First-principles data

Q: What does r²SCAN give for NaBC [P6_3/mmc]?
A: The enthalpy of formation is -0.1 eV/atom.